{"compound": "Sc4As3Te", "space_group": "Cmmm", "method": "r²SCAN", "tellurium 5s occupation number per atom": 1.7, "normalized first moment of the occupied Te 5s projected density of states about EF [eV]": -12.63, "tellurium 5p occupation number per atom": 4.6, "normalized first moment of the occupied Te 5p projected density of states about EF [eV]": -4.23}
{"compound": "titanium palladium antimonide TiPd8Sb2", "space_group": "Immm", "method": "r²SCAN", "antimony 5p occupation number per atom": 3.3, "normalized first moment of the occupied Sb 5p projected density of states about EF [eV]": -4.58}
{"compound": "Ru3PtGa4", "space_group": "Pmmm", "method": "r²SCAN", "ruthenium 4d occupation number per atom": 7.5, "normalized first moment of the occupied Ru 4d projected density of states about EF [eV]": -2.07, "platinum 5d occupation number per atom": 9.0, "normalized first moment of the occupied Pt 5d projected density of states about EF [eV]": -3.83, "gallium 4s occupation number per atom": 0.9, "normalized first moment of the occupied Ga 4s projected density of states about EF [eV]": -7.66}
{"compound": "yttrium silver tin telluride Y2Ag3SnTe6", "space_group": "C2/m", "method": "r²SCAN+rVV10", "silver 4d occupation number per atom": 9.9, "normalized first moment of the occupied Ag 4d projected density of states about EF [eV]": -4.02, "yttrium 4d occupation number per atom": 1.9, "tin 5s occupation number per atom": 1.7, "normalized first moment of the occupied Sn 5s projected density of states about EF [eV]": -6.42, "tin 5p occupation number per atom": 2.0}
{"compound": "strontium copper oxide Sr16Cu8O23", "space_group": "P-1", "method": "r²SCAN+U", "copper 3d occupation number per atom": 9.4, "DOS-weighted average of E − E_VBM over occupied Cu 3d states [eV]": -3.85, "oxygen 2p occupation number per atom": 5.3, "DOS-weighted average of E − E_VBM over occupied O 2p states [eV]": -2.45}
{"compound": "Ti3RhPtIn3 intermetallic", "space_group": "P-6", "method": "r²SCAN", "titanium 3d occupation number per atom": 2.8, "normalized first moment of the occupied Ti 3d projected density of states about EF [eV]": -2.02, "rhodium 4d occupation number per atom": 8.3, "normalized first moment of the occupied Rh 4d projected density of states about EF [eV]": -3.23, "platinum 5d occupation number per atom": 8.9, "normalized first moment of the occupied Pt 5d projected density of states about EF [eV]": -4.13}
{"compound": "zirconium aluminum germanide Zr2AlGe", "space_group": "P2_1/m", "method": "r²SCAN", "germanium 4p occupation number per atom": 3.0, "normalized first moment of the occupied Ge 4p projected density of states about EF [eV]": -3.20}
{"compound": "magnesium zinc oxide Mg3ZnO4", "space_group": "Cmmm", "method": "r²SCAN", "zinc 3d occupation number per atom": 9.9, "DOS-weighted average of E − E_VBM over occupied Zn 3d states [eV]": -4.24, "oxygen 2p occupation number per atom": 5.5, "DOS-weighted average of E − E_VBM over occupied O 2p states [eV]": -2.22}
{"compound": "dysprosium antimonide Dy4Sb3", "space_group": "I-43d", "method": "r²SCAN+rVV10", "dysprosium 5d occupation number per atom": 2.2, "normalized first moment of the occupied Dy 5d projected density of states about EF [eV]": -2.41, "antimony 5s occupation number per atom": 1.5, "normalized first moment of the occupied Sb 5s projected density of states about EF [eV]": -9.90, "antimony 5p occupation number per atom": 3.7, "normalized first moment of the occupied Sb 5p projected density of states about EF [eV]": -3.13}
{"compound": "Mg2Ga2Al intermetallic", "space_group": "P4/mbm", "method": "r²SCAN", "gallium 4s occupation number per atom": 1.3, "normalized first moment of the occupied Ga 4s projected density of states about EF [eV]": -6.56, "gallium 4p occupation number per atom": 2.8, "normalized first moment of the occupied Ga 4p projected density of states about EF [eV]": -3.23, "aluminum 3p occupation number per atom": 2.5, "normalized first moment of the occupied Al 3p projected density of states about EF [eV]": -3.54}
{"compound": "scandium iron germanide ScFe3Ge2", "space_group": "P6_3/mmc", "method": "r²SCAN", "germanium 4p occupation number per atom": 3.3, "normalized first moment of the occupied Ge 4p projected density of states about EF [eV]": -3.73}
{"compound": "magnesium vanadium bromide MgV2Br6", "space_group": "C2/m", "method": "r²SCAN+U+rVV10", "vanadium 3d occupation number per atom": 3.7, "DOS-weighted average of E − E_VBM over occupied V 3d states [eV]": -0.86, "bromine 4p occupation number per atom": 5.5, "DOS-weighted average of E − E_VBM over occupied Br 4p states [eV]": -3.19}
{"compound": "ytterbium manganese fluoride YbMnF5", "space_group": "C2/c", "method": "r²SCAN+U", "ytterbium 5d occupation number per atom": 0.9, "DOS-weighted average of E − E_VBM over occupied Yb 5d states [eV]": -5.28, "ytterbium 4f occupation number per atom": 13.1, "DOS-weighted average of E − E_VBM over occupied Yb 4f states [eV]": -1.68, "manganese 3d occupation number per atom": 5.1, "DOS-weighted average of E − E_VBM over occupied Mn 3d states [eV]": -2.55}
{"compound": "BaP2TeS8", "space_group": "R-3", "method": "r²SCAN", "sulfur 3p occupation number per atom": 4.6, "DOS-weighted average of E − E_VBM over occupied S 3p states [eV]": -2.35}
{"compound": "NiZrBr6", "space_group": "P-31m", "method": "r²SCAN+U+rVV10", "nickel 3d occupation number per atom": 8.3, "DOS-weighted average of E − E_VBM over occupied Ni 3d states [eV]": -3.54, "zirconium 4d occupation number per atom": 2.5, "bromine 4p occupation number per atom": 5.3, "DOS-weighted average of E − E_VBM over occupied Br 4p states [eV]": -1.76}
{"compound": "Zr6TiAs2", "space_group": "P-62m", "method": "r²SCAN", "arsenic 4p occupation number per atom": 3.8, "normalized first moment of the occupied As 4p projected density of states about EF [eV]": -3.87}